AlDy$_2$Ni$_2$ (Immm, #71), (101) slab, terminated by a half layer of Al over Dy; r2SCAN; change in distance of the outermost Al atoms from the slab midplane on relaxation -0.23 angstrom
C$_{28}$H$_{26}$Mn$_2$N$_4$O$_{10}$ (P$\bar{1}$, #2), (110) slab, terminated by H over MnCH; r2SCAN+rVV10; change in distance of the outermost H atoms from the slab midplane on relaxation -0.46 angstrom
CaSnP (P4/nmm), (100) surface, ending in half a plane of CaSnP over CaSnP; r2SCAN+rVV10; change in distance of the outermost Ca atoms from the slab midplane on relaxation -0.26 angstrom; change in distance of the outermost Sn atoms from the slab midplane on relaxation -0.02 angstrom; change in distance of the outermost P atoms from the slab midplane on relaxation -0.08 angstrom
Ag$_2$Au$_3$Ga$_2$ (C2/m, #12), (31$\bar{1}$) slab, terminated by AuGa over Ag; r2SCAN; change in distance of the outermost Au atoms from the slab midplane on relaxation -0.13 angstrom; change in distance of the outermost Ga atoms from the slab midplane on relaxation 0.04 angstrom
EuMgPb (Pnma, #62), (100) slab, terminated by Eu over Mg; r2SCAN; change in distance of the outermost Eu atoms from the slab midplane on relaxation -0.19 angstrom
AgC$_2$NiO$_6$ (C2/c, #15), (110) slab, terminated by a half layer of O over a half layer of O and C; r2SCAN+U; change in distance of the outermost O atoms from the slab midplane on relaxation -0.30 angstrom
GeY (I4$_1$/amd, #141), (001) slab, terminated by Y over Ge; r2SCAN; change in distance of the outermost Y atoms from the slab midplane on relaxation -0.08 angstrom
B$_{10}$Ce$_2$Ni (Pbam, #55), (201) slab, terminated by 2 B over B; r2SCAN; change in distance of the outermost B atoms from the slab midplane on relaxation -0.14 angstrom